G0W0 from r2SCAN predicts that sillenite Bi12GeO20 (structure relaxed at the r²SCAN level) has a calculated smallest direct band-gap energy Eg,dir of 4.19 eV.